Simulation summary

HSE06+D3 predicts that Pt1 S6 Se2 Zr3 (P3m1) (-4.5% biaxial strain parallel to (0001), zero out-of-plane strain) has a mean nearest-neighbor separation of 2.497 angstrom, a shortest Se nearest-neighbour distance of 2.449 angstrom and a longest Se bond length in the first coordination shell of 2.635 angstrom.

HSE06 hybrid DFT gives LaKSeTe (R3m) (on the lattice of LaTlSeTe) a mean nearest-neighbor separation of 3.179 angstrom and a mean bond length between the K site and its 6 nearest neighbours of 3.460 angstrom.

r2SCAN+rVV10 predicts that Mo2 Pt1 S8 V1 (P2/m) (constrained to the VMo2PtSe8 lattice) has a mean nearest-neighbor separation of 2.429 angstrom and a mean bond length between the S site and its 3 nearest neighbours of 2.431 angstrom.

r2SCAN meta-GGA gives ordered Mg1.75Cd0.25Si (P-43m) ([110], [001] shear strain component = +1.5%) a mean nearest-neighbor separation of 2.722 angstrom, a shortest Si nearest-neighbour distance of 2.702 angstrom and a longest Si bond length in the first coordination shell of 2.784 angstrom.

HSE06 hybrid DFT gives Ag1 F6 Rb1 (R-3) (remark: doubtful: two programs disagree under PBEsol) a mean nearest-neighbor separation of 2.026 angstrom and a mean bond length between the Ag site and its 6 nearest neighbours of 1.881 angstrom.

r2SCAN meta-GGA predicts that Mo3Ru3AgAl (Pmm2) (+4.5% shear strain between [010] and [001]) has a mean nearest-neighbor separation of 2.456 angstrom, a shortest Al nearest-neighbour distance of 2.613 angstrom and a longest Al bond length in the first coordination shell of 2.840 angstrom.

r2SCAN meta-GGA predicts that HfGeO4 (C2/m) (on the lattice of TiGeO4) has a mean nearest-neighbor separation of 1.862 angstrom and a mean bond length between the Hf site and its 6 nearest neighbours of 1.990 angstrom.

r2SCAN meta-GGA predicts that Cs1 F6 Ir1 (R-3m) (+1.5% strain along the [0001] axis, no transverse cell relaxation) has a mean nearest-neighbor separation of 2.050 angstrom, a shortest Ir nearest-neighbour distance of 1.903 angstrom and a longest Ir bond length in the first coordination shell of 1.903 angstrom.